| compound | symmetry | functional | average volume per atom [Å³/atom] |
|---|---|---|---|
| tetragonal HfMoS$_5$ | I4mm | GGA-PBE | 35.0 |